Calculated properties

Formula & System & Method & Remark & Minimum segregation energy over all sites, relative to a substitutional site in bulk Ru (negative if bound) [eV] \\
\hline
Ta at the (20-21)[1-210] symmetric tilt grain boundary in hcp Ru & one solute atom per 0.72 nm² & r²SCAN & this method missed its lab check & -0.54 \\